Simulation summary

Crystal & Space group & System & Functional & Remark & Phonon frequency at 50% cumulative lattice thermal conductivity [THz] & Phonon mean-free-path threshold below which 50% of heat conduction occurs [nm] \\
\hline
4H-SiC & P63mc & In on C's site, 4H polytype, hexagonal (h) C site, charge +2, 3 unpaired electrons, no free-carrier scattering, 1e20 defects/cm³, 300 K, relaxation-time approximation & r2SCAN + T-matrix and Boltzmann transport & this method missed its lab check on dopants that give free carriers; the defect's scattering is probably a little low; leaves out scattering by the defect's spin or reorientation & 4.4 & 250 \\